Simulation summary

Calculations on Ni3Au2Al2 (R-3m) with r2SCAN yield a mean Bader charge (Ni) of -0.86 e, a mean Bader charge (Au) of -0.60 e and a mean Bader charge (Al) of 1.89 e.
With r2SCAN, we obtain for Y₄N₂Se₂S (No. 12) a mean Bader charge (Y) of 1.99 e, a mean Bader charge (N) of -1.85 e, a mean Bader charge (Se) of -1.41 e and a mean Bader charge (S) of -1.46 e.
Calculations on Au5Si2Bi2 (P-1) with r2SCAN yield a mean Bader charge (Au) of -0.66 e, a mean Bader charge (Si) of 1.07 e and a mean Bader charge (Bi) of 0.58 e.
With r2SCAN, we obtain for Zr₂BS (No. 166) a mean Bader charge (Zr) of 1.75 e, a mean Bader charge (B) of -2.09 e and a mean Bader charge (S) of -1.41 e.
Calculations on Ho2Cu2In (P4/mbm) with r2SCAN yield a mean Bader charge (Ho) of 1.47 e, a mean Bader charge (Cu) of -1.10 e and a mean Bader charge (In) of -0.75 e.
Calculations on ScIr₂Al₂ (No. 127) with r2SCAN yield a mean Bader charge (Sc) of 1.49 e, a mean Bader charge (Ir) of -2.79 e and a mean Bader charge (Al) of 2.04 e.
With r2SCAN+rVV10, we obtain for Ba₂AuHfSe₅ (No. 36) a mean Bader charge (Ba) of 1.44 e, a mean Bader charge (Au) of -0.04 e, a mean Bader charge (Hf) of 2.11 e and a mean Bader charge (Se) of -0.99 e.
With r2SCAN, we obtain for Ca₂TlN (No. 63) a mean Bader charge (Ca) of 1.38 e, a mean Bader charge (Tl) of -0.74 e and a mean Bader charge (N) of -2.01 e.
Calculations on CaAg6Au6 (Immm) with r2SCAN yield a mean Bader charge (Ca) of 1.52 e, a mean Bader charge (Ag) of 0.09 e and a mean Bader charge (Au) of -0.35 e.
With r2SCAN+rVV10, we obtain for C₁₆H₁₇NO₄ (No. 4) a mean Bader charge (C) of 0.26 e, a mean Bader charge (H) of 0.12 e, a mean Bader charge (O) of -1.20 e and a mean Bader charge (N) of -1.29 e.
With r2SCAN, we obtain for Ba₃ZnGa₃ (No. 12) a mean Bader charge (Ba) of 1.11 e, a mean Bader charge (Zn) of -0.50 e and a mean Bader charge (Ga) of -0.95 e.
Calculations on MgPdPt (No. 194) with r2SCAN yield a mean Bader charge (Mg) of 1.62 e, a mean Bader charge (Pd) of -0.71 e and a mean Bader charge (Pt) of -0.91 e.
Calculations on ZnMnIrO₆ (No. 163) with r2SCAN+U yield a mean Bader charge (Zn) of 1.47 e, a mean Bader charge (Mn) of 2.01 e, a mean Bader charge (Ir) of 2.25 e and a mean Bader charge (O) of -0.96 e.
With r2SCAN+rVV10, we obtain for Ba₂MgUSe₅ (No. 36) a mean Bader charge (Ba) of 1.46 e, a mean Bader charge (Mg) of 1.64 e, a mean Bader charge (U) of 1.96 e and a mean Bader charge (Se) of -1.30 e.
With r2SCAN+rVV10, we obtain for Rb5Sb2Br2 (Cmce) a mean Bader charge (Rb) of 0.77 e, a mean Bader charge (Sb) of -1.07 e and a mean Bader charge (Br) of -0.86 e.
With r2SCAN, we obtain for Sr3Ag2 (P4/mbm) a mean Bader charge (Sr) of 1.03 e and a mean Bader charge (Ag) of -1.54 e.